Calculated properties

According to AM05+U, hexagonal Ta<sub>3</sub>V<sub>2</sub>N<sub>5</sub> (space group P-6m2, No. 187) has an average DOS within approximately ±0.4 eV of the Fermi level of 0.121 states/eV per atom.
At the vdW-DF-C09 level, tetragonal Y<sub>2</sub>Co<sub>2</sub>Zn (space group P4/mbm, No. 127) shows an average DOS within approximately ±0.4 eV of the Fermi level of 0.938 states/eV per atom.
At the HISS level, the point defect v<sub>Mg</sub> (q = 0) in tetragonal MgMoPd<sub>6</sub> (space group P4/mmm, No. 123) (32-site supercell) shows an average DOS within approximately ±0.4 eV of the Fermi level of 0.311 states/eV per atom.
At the DFT (LDA) level, the point defect Bi<sub>Sn</sub> in orthorhombic SnGeTe<sub>3</sub> (space group Ima2, No. 46) (substitution level 1/6) shows an average DOS within approximately ±0.4 eV of the Fermi level of 0.377 states/eV per atom.
According to r2SCAN+D3(BJ)-ATM, Hf5TaC4N2 (space group P-3m1) has an average DOS within approximately ±0.4 eV of the Fermi level of 0.177 states/eV per atom.
At the rVV10 level, the point defect O<sub>i</sub> (q = 0) in orthorhombic TiMo<sub>3</sub>S<sub>8</sub> (space group Pmm2, No. 25) (24-site supercell) shows an average DOS within approximately ±0.4 eV of the Fermi level of 0.251 states/eV per atom.
According to rev-vdW-DF2, V4AlC2P (space group P-6m2) has an average DOS within approximately ±0.4 eV of the Fermi level of 0.520 states/eV per atom.
According to DFT-r2SCAN, monoclinic Co<sub>2</sub>CuSn<sub>4</sub> (space group C2/m, No. 12) has an average DOS within approximately ±0.4 eV of the Fermi level of 0.577 states/eV per atom.
According to DFT-r2SCAN, the point defect Au<sub>Ag</sub> in tetragonal Ca<sub>2</sub>Ni<sub>3</sub>AgSb<sub>4</sub> (space group P-4m2, No. 115) (substitution level 1/4) has an average DOS within approximately ±0.4 eV of the Fermi level of 0.457 states/eV per atom.
According to DFT-r2SCAN, the point defect Cd<sub>Nb</sub> (site 3 of 3) in 4H-NbSe<sub>2</sub> (substitution level 1/12) has an average DOS within approximately ±0.4 eV of the Fermi level of 0.659 states/eV per atom.
At the optB88-vdW level, Cr5MnSi2 (space group P-4m2) shows an average DOS within approximately ±0.4 eV of the Fermi level of 0.792 states/eV per atom.
According to DFT-HSE06, rhombohedral SrCaPtAl (space group R3m, No. 160) has an average DOS within approximately ±0.4 eV of the Fermi level of 0.632 states/eV per atom.
According to DFT-PBEsol, Hf2Fe2IrRhIn2 (space group P-4m2) has an average DOS within approximately ±0.4 eV of the Fermi level of 0.433 states/eV per atom.
At the DFT-PBEsol level, the point defect S<sub>O</sub> (next to 1 Cr, 2 Ni and 1 Zn) in orthorhombic ZnCrNiO<sub>4</sub> (space group Imma, No. 74) (substitution level 1/16) shows an average DOS within approximately ±0.4 eV of the Fermi level of 0.407 states/eV per atom, a near-E<sub>F</sub> spin polarization of 85.72 %, a total spin magnetic moment of the cell of 16 Bohr magnetons and a largest local magnetic moment (spin contribution) of 2.327 Bohr magnetons.
According to WC, the point defect Zn<sub>In</sub> in orthorhombic InSn (space group Pmmn, No. 59) (x_Zn = 25%) has an average DOS within approximately ±0.4 eV of the Fermi level of 0.474 states/eV per atom.
At the OFR2 level, tetragonal Hf<sub>2</sub>NbSb (space group P4/mmm, No. 123) shows an average DOS within approximately ±0.4 eV of the Fermi level of 0.656 states/eV per atom.
At the DFT-PBEsol level, the point defect Ag<sub>Rh</sub> (site 2 of 2) in tetragonal HfRh<sub>6</sub>Sb (space group P4/mmm, No. 123) (substitution level 1/24) shows an average DOS within approximately ±0.4 eV of the Fermi level of 0.768 states/eV per atom.
According to rMS-RPBEl, tetragonal CaPdIn<sub>5</sub> (space group P4/mmm, No. 123) has an average DOS within approximately ±0.4 eV of the Fermi level of 0.349 states/eV per atom.
According to DFT-HSE06, tetragonal Ca<sub>9</sub>Ag<sub>18</sub>CdGa<sub>17</sub> (space group I4mm, No. 107) has an average DOS within approximately ±0.4 eV of the Fermi level of 0.419 states/eV per atom.
At the DFT (LDA) level, the point defect O<sub>i</sub> (q = 0) in cubic RuPd<sub>7</sub> (space group Fm-3m, No. 225) (32-site supercell) shows an average DOS within approximately ±0.4 eV of the Fermi level of 1.569 states/eV per atom.
At the DFT-PBEsol level, the point defect v<sub>Ti</sub> (q = 0) (14-fold site) in tetragonal Ti<sub>3</sub>CrRu<sub>4</sub> (space group P4/mmm, No. 123) (32-site supercell) shows an average DOS within approximately ±0.4 eV of the Fermi level of 0.668 states/eV per atom, a near-E<sub>F</sub> spin polarization of 42.49 % and a largest local magnetic moment (spin contribution) of 1.650 Bohr magnetons.
According to DFT-r2SCAN, the point defect v<sub>Hf</sub> (q = 0) (3-fold site) in rhombohedral Cr<sub>2</sub>Hf<sub>2</sub>C<sub>3</sub> (space group R3m, No. 160) (28-site supercell) has an average DOS within approximately ±0.4 eV of the Fermi level of 0.429 states/eV per atom, a near-E<sub>F</sub> spin polarization of 13.73 %, a total spin magnetic moment of the cell of 17.47 Bohr magnetons and a largest local magnetic moment (spin contribution) of 2.479 Bohr magnetons.
At the vdW-DF2 level, the point defect Cu<sub>i</sub> (q = 0) in trigonal IrCoPbO<sub>6</sub> (space group P312, No. 149) (27-site supercell) (remark: doubtful: the cells may be in different spin or electronic states, so their differences needn't come from the stated change) shows an average DOS within approximately ±0.4 eV of the Fermi level of 0.600 states/eV per atom.
According to HISS, monoclinic RbO<sub>8</sub> (space group C2/m, No. 12) has an average DOS within approximately ±0.4 eV of the Fermi level of 0.166 states/eV per atom.